First-principles data

Within PBE, AgAuCu3Al5 [No. 8] ((100) plane strained biaxially by -3%) is found to have a volume of 15.0 Å³ per atom.